Calculated properties

compound & space group & system & method & remark & average volume per atom [Å³ per atom] \\
\hline
NaBiSeTe & P3m1 & - & MACE-MPA-0 (machine-learned potential) & doubtful: it relaxed to a cell whose proportions differ from the given one's by over 8% & 38.3 \\
Al$_3$In$_3$PAs$_5$ & Cm & uniaxial [001] strain of -4.5% & GGA-PBEsol & - & 24.4 \\